Q: What does GGA-PBEsol give for Mg2CdHg5Se2Te6 (space group P1, No. 1) (remark: doubtful: it relaxed to a cell whose proportions differ from the given one's by over 8%)?
A: The excess enthalpy over a mechanical mixture of Cm MgCd3SeTe3 and Cm MgHg3SeTe3 is -0.888 meV atom⁻¹.